orthorhombic InAlSeS2 (Cmc21) | a photodiode's simulation (drift-diffusion, with HSE06's gap and AMSET on r2SCAN's bands) | photodiode 3 dB bandwidth: 4.64 GHz | bandwidth-efficiency product: 4.64 GHz | photocurrent density at saturation: 275.3 A/cm² | quantum efficiency η at λ = 193 nm: 100 %
orthorhombic Si2Se (Cmcm) | DD-RSH-CAM with spin-orbit coupling | calculated band gap: 0.7 eV
hexagonal SrGaGe (P63/mmc) | r2SCAN with the coupling to phonons | linear specific heat coefficient at the r2SCAN level: 4.16 mJ/(mol K²)
monoclinic Zr5Rh2 (C2/c) | r²SCAN | width of the photon-energy interval showing hyperbolic behaviour: 0.00 eV | CIE 1976 a,b chroma: 5 | L* value: 78.7 | colour coordinate a*: -1 | color coordinate b*: 5 | minimum plasma energy over polarizations: 1.69 eV